Calculated properties

According to DFT-PBEsol, C54-TiSi2 (uniaxial strain ε = +1.5% along [010]) has a maximum distance from Si to its first-shell neighbors of 2.792 Å and an average transverse strain of -0.096 %.
At the DFT-PBEsol level, Si2N2O [Cmc21] (uniaxial strain ε = +2% along [010]) shows a maximum distance from Si to its first-shell neighbors of 1.742 Å and an average transverse strain of -0.346 %.
At the DFT-r2SCAN level, SiGe [Pmma] (-1% equibiaxial strain in (001)) shows a maximum distance from Si to its first-shell neighbors of 2.391 Å and a strain component in the direction normal to (001) of 0.715 %.